Simulation summary

HfPtNiZn (space group F-43m)
functional: LDA
remark: without LO-TO splitting
maximum zone-center phonon frequency (no LO-TO splitting): 172 1/cm

Co2RhNi3Sc6 (space group Immm)
functional: SevenNet-l3i5 (machine-learned potential)
remark: without LO-TO splitting
maximum zone-center phonon frequency (no LO-TO splitting): 281 1/cm

potassium orthovanadate (space group I-42m), -1% biaxial strain in the (001) plane
functional: PBEsol
remark: without LO-TO splitting
maximum zone-center phonon frequency (no LO-TO splitting): 817 1/cm

Sb2Se2Te (space group R3m), -2% uniaxial strain along [0001]
functional: r²SCAN+D3(BJ)
remark: without LO-TO splitting
maximum zone-center phonon frequency (no LO-TO splitting): 194 1/cm